Calculated properties

| Crystal | Symmetry | System | Theory | Remark | Result |
|---|---|---|---|---|---|
| a-In-Ga-O (cation ratio In:Ga = 1:2) | - | O atom (neighbours Ga at 1.83 Å (which has 4 O), In at 2.06 Å (5 O), In at 2.15 Å (5 O)), defect-free, quenched sample 5 | LAK ΔSCF on r2SCAN geometries | not checked against measurements; a learned potential made the glass | O 1s XPS binding energy shift vs. the mean over O atoms in the defect-free film 0.22 eV |
| amorphous In-Ga oxide (In:Ga = 3:1) | - | Ga atom (bonded to 5 O at 1.86 to 1.98 Å), defect-free, quenched sample 6 | LAK on r2SCAN geometries | such values missed their lab check; a learned potential made the glass; the sign means little, as η is near 1 | nuclear quadrupole coupling constant C_Q of ⁷¹Ga 9.4 MHz |
| a-In–Ga–Zn–O with cation ratio In:Ga:Zn = 1:4:1 | - | O atom (bonded to 3 Ga; 3.79 Å from the defect) at an O vacancy holding two H (charge 0; as two H on metals; the missing O was bonded to 2 Ga and 1 Zn; nearest metals Ga at 1.8 Å, Ga at 2.4 Å, Zn at 2.6 Å, Ga at 3.0 Å and Ga at 3.6 Å) | HSE06 on r2SCAN geometries | such values missed their lab check; a learned potential made the glass; includes a lasting rearrangement of the glass | nuclear quadrupole coupling constant C_Q of ¹⁷O 5.48 MHz |
| titanium at the coincidence-lattice interface of molybdenum (110) with the (0001) face of β-phase Si3N4 | - | one solute atom per 1.05 nm², matched at 15:2 surface cells, rotated by 19.5°, Si3N4 strained by 3.6% and 1.5% | DFT (PBEsol) | the same calculation in r2SCAN missed its lab check; an idealized interface, with no sites tried inside the Si3N4; the fracture surfaces are metastable; the parted face has a broken bond, near which the guest sits; includes a transfer of charge that parted faces wouldn't have | Rice-Wang strengthening energy per solute atom (positive = strengthening, negative = embrittling), solute remaining on the Si3N4 surface -1.64 eV |
| elementary step H2O* → OH* + H* on EtCp-covered Mo(110) (2.3 EtCp nm⁻²) | - | 1.75 nm² cell | r2SCAN+rVV10//rev-vdW-DF2 | the same calculation in rev-vdW-DF2 missed its lab check on clean surfaces' barriers; the clean surface's cell may differ in width | TS energy shift, covered minus clean surface, gas-referenced 0.16 eV |
| gaseous MnMe2 | - | name: dimethylmanganese | binary-encounter-Bethe (BEB) theory on G0W0 levels//ωB97X-D3(BJ) | not checked against measurements | electron-impact total ionization cross section (TICS) at 70 eV 10.6 Å²; electron-impact total ionization cross section (TICS) at 100 eV 10.4 Å²; electron-impact total ionization cross section (TICS) at 200 eV 8.46 Å²; electron-impact total ionization cross section (TICS) at 500 eV 5.14 Å²; electron-impact total ionization cross section (TICS) at 1000 eV 3.17 Å² |
| H-terminated Ge(111) (one H per surface Ge atom) | - | etch step (*Ge)SiCl3 + HCl(g) → *GeH + SiCl4(g) (HCl breaking the last Si-Ge back bond), 1.25 nm² cell | HSE06-D3(BJ)//r2SCAN+rVV10 | not checked against measurements | energy of adsorption before reaction (negative = favourable) -0.24 eV; energy of the separated products relative to the separated reactants -0.03 eV; relative energy of the adsorbed product state (separated reactants = 0) -0.42 eV; energy required to desorb the volatile reaction product 0.40 eV |
| TiSi2 | Cmcm | zirconium at the silicon position (Zr_Si), the lowest of the inequivalent sites, rich limits set by the pure elements or spontaneous vacancies, ignoring other compounds | optB86b-vdW on r2SCAN geometries | not checked against measurements | Zr impurity formation energy in the Ti-rich limit, referenced to bulk Zr 0.09 eV; Zr impurity formation energy in the Si-rich limit, referenced to bulk Zr 0.94 eV |
| Ta3N5 | Cmcm | strontium at the tantalum position (Sr_Ta), on the 4c site with 6 N neighbours at a mean 2.08 Å | DD-RSH-CAM | this charge state isn't settled | distance between Sr and its nearest neighbor N in the +1 charge state 2.42 Å; off-centre displacement of the Sr atom at charge +1 0.46 Å; distance between Sr and its nearest neighbor N in the 0 charge state 2.37 Å; off-centre displacement of the Sr atom at charge 0 0.39 Å; distance between Sr and its nearest neighbor N in the -3 charge state 2.24 Å; off-centre displacement of the Sr atom at charge -3 0.06 Å |
| monoclinic ZrO2 | - | carbon-niobium pair (C_O–Nb_Zr), charge -2, spin 1/2, on the O site with 4 Zr at a mean 2.21 Å, about C1 symmetry, nucleus: Zr with 7 O at 2.06 to 2.27 Å, 3.46 Å from the atom with the most spin | DD-PBE0 on HSE06 geometries | hardly checked against measurements for such a metal; the isotropic part is numerically unsure by about 3 MHz; the isotropic part lacks core polarization | a_iso(⁹¹Zr) -5.79 MHz |
| a-In–Ga–Zn–O with cation ratio In:Ga:Zn = 4:1:1 | - | In atom (bonded to 5 O; to 6 O without the defect; 3.47 Å from the defect) at interstitial H (charge -1; as H on metal; nearest metals Zn at 1.7 Å, In at 1.9 Å, In at 3.1 Å, Zn at 3.2 Å and In at 3.2 Å) | r2SCAN meta-GGA | not checked against measurements; a learned potential made the glass; usually not the lowest form at this charge; without the cell's charged background, about 0.2 eV higher per unit of positive charge; with the core hole its sign may differ | ΔEB(In 1s, initial state) with respect to the pristine-film In average 0.32 eV; initial-state In 1s core-level binding energy shift relative to the same atom in the defect-free structure 0.00 eV |
| α-quartz SiO2 | P3221 | tellurium at the oxygen position (Te_O), charge +1, spin 1/2, about C1 symmetry, nucleus: Si with 3 O at 1.59 to 1.60 Å and 1 Te at 2.47 Å, 2.47 Å from the atom with the most spin, mean of 2 alike | DD-PBE0 on HSE06 geometries | the isotropic part lacks core polarization | Si-29 contact hyperfine constant 27.8 MHz; ²⁹Si anisotropic HFCC A_aniso (A∥ = A_iso + 2A_aniso) 1.32 MHz |
| GaN(10-10) clean surface | - | reaction Mg(C5H5)2(g) → MgC5H5* + C5H5* (dissociative adsorption; MgC5H5 goes to the N atom and C5H5 to the Ga atom) at two top atoms that face each other across a trough (bare Ga and bare N), 1.32 nm² cell | rev-vdW-DF2//r2SCAN+rVV10 | r2SCAN+rVV10 missed its lab check on barriers; a higher saddle may lie on the way; a lower path may exist; crowded by its periodic images; the saddle covers only a later part of the step | activation energy relative to the initial point of the path 0.40 eV; apparent activation energy (TS relative to the separated reactants) -2.07 eV |
| Ni3Si | Pm-3m | vacancy-mediated scandium diffusion, starting from Sc on Ni's site and a vacancy of Ni, whose lowest pair has Sc moved to Si's site, rich limits set by the pure elements or spontaneous vacancies, ignoring other compounds | RPBE on r2SCAN geometries | the same calculation in r2SCAN missed its lab check; an upper bound; diffusion in real samples may be far faster | Ea for diffusion, equilibrium cv, Ni-rich 2.06 eV; Ea for diffusion, equilibrium cv, Si-rich 1.49 eV |
| gas-phase protolytic ligand exchange between Ti(CH3)Cl3 and HN(CH3)2 forming Ti(N(CH3)2)(CH3)Cl2 and HCl | - | - | PBE0-D3(BJ)//ωB97X-D3(BJ) | the same calculation in ωB97M-V missed its lab check on transition metals' reaction enthalpies | 298 K reaction enthalpy 47.6 kJ mol⁻¹ |
| unmodified HfO2(-111) in the monoclinic phase | - | ordered monolayer of the carboxylic acid C7HF5O2 (R-COOH → RCOO* + H*, R = pentafluorophenyl, H* on a surface anion), 2.29 molecules per nm², 1 per cell | rev-vdW-DF2 | - | avg. no. of bonds to substrate 2 per molecule; mean d(O_mol–Hf_surf) 2.21 Å |
| vapor-phase conversion of IrH(CO)3 into IrH(SiH2Cl)Cl(CO)3 via SiH2Cl2 oxidative addition | - | - | ωB97X-D3(BJ) | - | reaction entropy ΔSr (298 K, 1 bar) -171.4 J/(mol K); reaction zero-point energy change ΔE_ZPE 7.0 kJ mol⁻¹ |
| (benzene)(1,3-cyclohexadiene)ruthenium adsorbed on bare Cu2O(111) | - | coverage 0.81 per nm², intact | r2SCAN+rVV10 | partly dissociated, with a bond stretched by over 18%; the surface is metastable, as it has a lower form | largest Δd(C-H) on adsorption 0.015 Å |
| am-InGaZnO4 with a surface OH concentration of 6.9 per nm² | - | C atom (in C12H33N4Zr; bonded to 3 H and N; one of 4 alike) of reacted Zr(NEtMe)4 (turned into C12H33N4Zr (with H from the slab, on Ga and O)), coverage 0.43 per nm² | r2SCAN ΔSCF on r2SCAN+rVV10 geometries | not checked against measurements; one small patch, and a learned potential made the glass; the surface is metastable, as it has a lower form; other products may be lower | C 1s BE shift relative to the average over 4 C atoms with 3 H and one N neighbor in free Zr(NEtMe)4 molecules -0.85 eV; initial-state part of the C 1s shift (relative to C bonded to 3 H and N in gaseous Zr(NEtMe)4, a mean over 4 such atoms) -0.04 eV; final-state (screening) part of the C 1s shift (relative to C bonded to 3 H and N in gaseous Zr(NEtMe)4, a mean over 4 such atoms) -0.81 eV |
| bixbyite In2O3 | Ia-3 | nitrogen-nitrogen pair (N_O–N_O), charge +1, C2 symmetry, atom: one of the defect's two N, with 1 N, 3 In and 1 O as neighbours | r2SCAN meta-GGA | - | highest local vibrational mode (LVM) frequency with only this atom allowed to move 734 cm^-1; Einstein wavenumber along the intermediate principal axis (all other atoms fixed) 437 cm^-1; Einstein-oscillator wavenumber ν̃_E for one atom vibrating along its axis of smallest force constant in an otherwise rigid lattice 432 cm^-1 |
| gas-phase reaction Mo(CH2CHCH2)4 + SiH3N(CH3)2 → Mo(CH2CHCH2)3(N(CH3)2) + SiH3CH2CHCH2 | - | - | transition-state theory with Eckart tunneling on ωB97M-V//ωB97X-D3(BJ) | not checked against measurements; part of the path wasn't followed, so the barrier may be higher | common logarithm of the limiting high-pressure reaction probability per collision at 100 °C -34.7; common logarithm of the limiting high-pressure reaction probability per collision at 200 °C -28.8; common logarithm of the limiting high-pressure reaction probability per collision at 300 °C -24.9; common logarithm of the limiting high-pressure reaction probability per collision at 400 °C -22.2 |
| a-In–Ga–Zn–O with cation ratio In:Ga:Zn = 3:2:1 | - | O atom (bonded to 1 In, 1 Ga and 1 Zn; 3.83 Å from the defect) at an O vacancy holding one H (charge +1; as H on metal; the missing O was bonded to 1 Ga and 3 Zn; nearest metals Ga at 1.8 Å, Zn at 2.1 Å, Zn at 2.4 Å, Zn at 2.5 Å and In at 3.2 Å) | HSE06 on r2SCAN geometries | such values missed their lab check; a learned potential made the glass | nuclear quadrupole coupling constant C_Q of ¹⁷O 5.20 MHz |
| diamond cubic Si | Fd-3m | silver-hydrogen pair (Ag_Si–H_i), charge 0, spin 1, about C3v symmetry, nucleus: Si with 1 H at 1.49 Å and 3 Si at 2.33 Å, 4.29 Å from the atom with the most spin | PBEsol on HSE06 geometries | not fully relaxed; the isotropic part lacks core polarization | Si-29 contact hyperfine constant 1.17 MHz; ²⁹Si anisotropic HFCC A_aniso (A∥ = A_iso + 2A_aniso) 0.42 MHz |
| SiO2 on 4H-SiC(11-20) | - | C atom (bonded to 3 Si at 1.77 to 1.79 Å; 2.1 Å from the defect's centre; 2.0 Å into the 4H-SiC from the interface) at a Si vacancy (charge -2; spin moment 2 μB; 3.8 Å into the 4H-SiC from the interface) in a stack | r2SCAN ΔSCF on HSE06 geometries | atoms' shifts narrowly missed their lab check; one small model of the interface; the mean of any spin-split line | C 1s core-level shift relative to the same atom in the defect-free structure -2.66 eV |
| Zr substituting for Rh at the Σ3 (111)[1-10] symmetric tilt grain boundary in RhAl with the CsCl structure | - | substituting on the most open Rh site, one solute atom per 0.61 nm² | r2SCAN meta-GGA | not checked against measurements | solute segregation energy, referenced to a substitutional site in bulk RhAl (negative values favour segregation) -2.45 eV |
| α-quartz GeO2 | - | aluminum-yttrium pair (Al_Ge–Y_Ge), in its lowest form at each charge | r2SCAN meta-GGA | the supercell may bias an open shell's anisotropy; not checked against measurements | min eig(Pij), elastic dipole tensor, q = -1, EF − E_VBM = 0 (positive for expansion) 2.8 eV; P2 (principal elastic dipole components ordered P1 ≤ P2 ≤ P3, positive = expansive), q = -1, EF = E_VBM 3.9 eV; largest elastic dipole eigenvalue at charge -1, Fermi energy at the valence-band maximum (positive if the lattice expands) 7.9 eV |
| Si2CN4 | Aea2 | hafnium at the silicon position (Hf_Si), with the pure elements as reservoirs | rev-vdW-DF2 with HSE06 band edges | not converged with the cell's size; not checked against measurements | formation energy ΔEf with the Fermi level at the center of the bandgap -0.04 eV; thermodynamically stable charge state at EF = E_VBM + Eg/2 0.00 e |
| amorphous HfSiO4 with one added Mn atom | - | charge +1, Fermi level at mid-gap, mean over cells' lowest sites | DD-PBE0 on r2SCAN geometries | not checked against measurements; a learned potential made the glass; charge or spin leaves the guest in some cells | insertion energy relative to an isolated Mn atom -2.68 eV |
| amorphous Si3N4 with 4.3 NH2 and 4.3 NH per nm² | - | etch step (*N)3Si(OH) + H2O(g) + H2O(g) → (*N)2Si(OH)2 + *NH + H2O(g) (H2O breaking the Si-N back bond, with a second H2O as the proton's relay), at the Si that starts bonded to O at 1.65, N at 1.73, N at 1.78 and N at 1.79 Å, whose 1.78 Å bond breaks, 1.16 nm² cell | r2SCAN+rVV10 | this method missed its lab check on barriers; a higher saddle may lie on the way; its edge-sharing tetrahedra may be unusually reactive; one patch of a glass that a learned potential made; one site of one small amorphous model; the surface is metastable, as it has a lower form | reaction barrier measured from the adsorbed initial state 1.64 eV; E(TS) − E(separated reactants) 0.18 eV; Ea,rev (from adsorbed products) 0.87 eV |
| Ag segregated at the Σ3 (111)[1-10] symmetric tilt grain boundary in fcc Rh | - | most stable site, one solute atom per 0.75 nm² | r2SCAN meta-GGA | - | minimum Ag-Rh distance from the solute 2.72 Å; net Bader charge of the Ag solute 0.05 e; Voronoi atomic volume of segregated Ag 14.4 Å³ |
| pre-reactive complex for the protonolysis reaction Hf(CH3O)4 + N2H4 → Hf(NH2NH)(CH3O)3 + CH3OH in the gas phase | - | singlet | r2SCAN-D4//ωB97X-D3(BJ) | not checked against measurements | relative enthalpy at 298 K (vs. separated reactants) -72.2 kJ mol⁻¹ |
| reaction AlCl3* → AlCl2* + Cl* on Al-terminated θ-CuAl2(001) precovered with 2.2 dmap per nm² | - | 1.83 nm² cell, dmap: 1-dimethylamino-2-propoxide | harmonic transition-state theory on rev-vdW-DF2 | this method missed its lab check on clean surfaces' barriers; the layer rearranges into a higher form than its reference, and a lower one may exist; may be too fast, as any rise to the separated fragments isn't counted | log10 of the reactive uptake coefficient at 300 °C, excluding site blocking by the layer 0.0 |